- La<sub>2</sub>Co<sub>3</sub>ZnGe<sub>4</sub> (No. 115): r2SCAN electron occupation of the 3d subshell per zinc atom 9.9, barycentre of the filled part of the Zn 3d band referenced to the Fermi energy -7.59 eV, electron occupation of the 4s subshell per germanium atom 1.4, barycentre of the filled part of the Ge 4s band referenced to the Fermi energy -8.77 eV, electron occupation of the 4p subshell per germanium atom 3.1, barycentre of the filled part of the Ge 4p band referenced to the Fermi energy -3.03 eV
- Mn<sub>3</sub>Co<sub>4</sub>As (No. 139): r2SCAN electron occupation of the 3d subshell per manganese atom 5.7, barycentre of the filled part of the Mn 3d band referenced to the Fermi energy -2.19 eV, electron occupation of the 3d subshell per cobalt atom 7.9, barycentre of the filled part of the Co 3d band referenced to the Fermi energy -1.90 eV, electron occupation of the 4s subshell per arsenic atom 1.6, barycentre of the filled part of the As 4s band referenced to the Fermi energy -12.64 eV
- LiCeBiS<sub>4</sub> (No. 74): r²SCAN+rVV10 electron occupation of the 3p subshell per sulfur atom 4.6, S 3p-band center vs. VBM (occupied states) -1.84 eV
- Ag2AuSbSe4 (I-4): r²SCAN+rVV10 electron occupation of the 4d subshell per silver atom 9.8, barycentre of the filled part of the Ag 4d band referenced to the Fermi energy -3.79 eV, electron occupation of the 5d subshell per gold atom 9.7, barycentre of the filled part of the Au 5d band referenced to the Fermi energy -3.59 eV, electron occupation of the 5s subshell per antimony atom 1.6, barycentre of the filled part of the Sb 5s band referenced to the Fermi energy -10.80 eV
- Sc<sub>4</sub>PdCu<sub>3</sub> (No. 123): r2SCAN electron occupation of the 3d subshell per scandium atom 1.9, barycentre of the filled part of the Sc 3d band referenced to the Fermi energy -2.02 eV, electron occupation of the 4d subshell per palladium atom 9.3, barycentre of the filled part of the Pd 4d band referenced to the Fermi energy -3.69 eV, electron occupation of the 3d subshell per copper atom 9.7, barycentre of the filled part of the Cu 3d band referenced to the Fermi energy -3.36 eV
- Ca<sub>2</sub>Rh<sub>5</sub>InB<sub>2</sub> (No. 127): r2SCAN electron occupation of the 2p subshell per boron atom 2.4, barycentre of the filled part of the B 2p band referenced to the Fermi energy -4.06 eV
- Ir<sub>2</sub>MoGa (No. 123): r2SCAN electron occupation of the 5d subshell per iridium atom 8.0, barycentre of the filled part of the Ir 5d band referenced to the Fermi energy -3.64 eV, electron occupation of the 4d subshell per molybdenum atom 5.1, barycentre of the filled part of the Mo 4d band referenced to the Fermi energy -3.32 eV, electron occupation of the 4s subshell per gallium atom 1.0, barycentre of the filled part of the Ga 4s band referenced to the Fermi energy -8.50 eV
- platinum ditelluride (No. 164): r²SCAN+rVV10 electron occupation of the 5d subshell per platinum atom 8.8, barycentre of the filled part of the Pt 5d band referenced to the Fermi energy -4.34 eV, electron occupation of the 5s subshell per tellurium atom 1.9, barycentre of the filled part of the Te 5s band referenced to the Fermi energy -12.08 eV, electron occupation of the 5p subshell per tellurium atom 4.1, barycentre of the filled part of the Te 5p band referenced to the Fermi energy -3.95 eV
- LaMg<sub>2</sub>Cu<sub>2</sub> (No. 139): r2SCAN electron occupation of the 5d subshell per lanthanum atom 2.5, barycentre of the filled part of the La 5d band referenced to the Fermi energy -1.91 eV, electron occupation of the 4f subshell per lanthanum atom 0.2, barycentre of the filled part of the La 4f band referenced to the Fermi energy -1.54 eV, electron occupation of the 3d subshell per copper atom 9.8, barycentre of the filled part of the Cu 3d band referenced to the Fermi energy -3.13 eV
- Tl<sub>2</sub>Pt(IO<sub>3</sub>)<sub>6</sub> (No. 148): r2SCAN electron occupation of the 5p subshell per iodine atom 2.2, I 5p-band center vs. VBM (occupied states) -5.52 eV, electron occupation of the 2p subshell per oxygen atom 4.8, O 2p-band center vs. VBM (occupied states) -2.95 eV
- TlMnScBr₆ (P-31c, no. 163): r²SCAN+U+rVV10 electron occupation of the 6s subshell per thallium atom 2.0, Tl 6s-band center vs. VBM (occupied states) -3.47 eV, electron occupation of the 6p subshell per thallium atom 0.8, electron occupation of the 3d subshell per manganese atom 5.2, Mn 3d-band center vs. VBM (occupied states) -3.29 eV, electron occupation of the 3d subshell per scandium atom 1.5
- LaPdAl<sub>4</sub> (No. 63): r2SCAN electron occupation of the 5d subshell per lanthanum atom 2.5, barycentre of the filled part of the La 5d band referenced to the Fermi energy -2.39 eV, electron occupation of the 4f subshell per lanthanum atom 0.2, barycentre of the filled part of the La 4f band referenced to the Fermi energy -1.51 eV, electron occupation of the 4d subshell per palladium atom 9.3, barycentre of the filled part of the Pd 4d band referenced to the Fermi energy -4.43 eV